Mg2Pd5Au5 in C2/m, neutral Pd vacancy (V_{Pd}) (next to 8 Au, 2 Mg and 2 Pd), calculated in a cell of 36 atoms | GGA-PBEsol | electronic density of states near the Fermi level (within about 0.4 eV): 0.404 states/eV per atom
Y8SbAs3Te4 in R-3m, neutral H interstitial, 32-atom cell | GGA-PBEsol | electronic density of states near the Fermi level (within about 0.4 eV): 0.345 states/eV per atom
LaZnAsN in P6_3mc | r²SCAN | electronic density of states near the Fermi level (within about 0.4 eV): 0.789 states/eV per atom
BiSb3Te6 in C2 | r²SCAN | electronic density of states near the Fermi level (within about 0.4 eV): 0.567 states/eV per atom
Pd3CuSe6 in R3, C substituting for Se (site 1 of 2), 1 in 24 | HSE | electronic density of states near the Fermi level (within about 0.4 eV): 0.329 states/eV per atom
NbSe2 in P-6m2, Ir dopant on a Nb site (Ir_{Nb}) (site 1 of 3), substituted fraction x = 1/12 | OFR2 | electronic density of states near the Fermi level (within about 0.4 eV): 0.690 states/eV per atom
Ti4NbN5 in Fmmm | GGA-PBEsol | electronic density of states near the Fermi level (within about 0.4 eV): 0.424 states/eV per atom
HfMn4Ga in F-43m, neutral antisite Ga on the Hf sublattice (Ga_{Hf}), calculated in a cell of 24 atoms | HSE | electronic density of states near the Fermi level (within about 0.4 eV): 0.387 states/eV per atom | spin polarisation in the vicinity of the Fermi level: 3.40 % | net spin magnetization integrated over the cell: 54.15 μ_B | maximum local spin moment: 3.582 μ_B